When a Zn atom (neighbours O at 1.92, 1.97, 1.99 and 2.03 Å; nearest metal Zn at 2.96 Å) in amorphous InGaZnO4 (cooled at 270 K/ps) (defect-free, quenched sample 3) is calculated with HSE06 ΔSCF on r2SCAN geometries (remark: not checked against measurements; a learned potential made the glass), the Zn 2p core-level binding energy shift relative to the Zn average in the defect-free film is -0.02 eV.